Calculated properties

* Y8P4Se3 in C2/m, monoclinic, neutral P vacancy (site 3 of 3), simulation box of 30 atoms: r2SCAN average outward relaxation of the first-neighbor shell around the defect 0.073 Å, max. displacement of host atoms 0.094 Å
* Sn4Ir3RhBa2 in P-4m2, tetragonal, neutral Sn vacancy (site 3 of 3), simulation box of 30 atoms: r2SCAN average outward relaxation of the first-neighbor shell around the defect -0.149 Å, max. displacement of host atoms 0.362 Å
* Ga2InP2Sb in Cm, monoclinic, neutral P on the In site, simulation box of 36 atoms: r2SCAN average outward relaxation of the first-neighbor shell around the defect -0.069 Å, max. displacement of host atoms 0.130 Å
* TaSn2TiSe8 in C2/m, monoclinic, neutral Se vacancy (site 1 of 4), simulation box of 24 atoms: r2SCAN+D3(BJ) average outward relaxation of the first-neighbor shell around the defect -0.016 Å, max. displacement of host atoms 0.589 Å
* Ir3La8Te4Se in R-3m, rhombohedral, neutral Ir on the Te site (site 2 of 2), simulation box of 32 atoms: r2SCAN average outward relaxation of the first-neighbor shell around the defect -0.286 Å, max. displacement of host atoms 0.335 Å
* RuSc2MgC in P4/mmm, tetragonal, neutral Sc vacancy, simulation box of 30 atoms: r2SCAN average outward relaxation of the first-neighbor shell around the defect -0.084 Å, max. displacement of host atoms 0.591 Å
* LaZn2GaGe in P4/nmm, neutral Ge-on-Ga antisite, 40-atom cell: r2SCAN average outward relaxation of the first-neighbor shell around the defect 0.019 Å, max. displacement of host atoms 0.038 Å
* Ga4ZnAu3La2 in P-4m2, tetragonal, neutral Ga vacancy (site 3 of 3), simulation box of 30 atoms: r2SCAN average outward relaxation of the first-neighbor shell around the defect -0.190 Å, max. displacement of host atoms 0.273 Å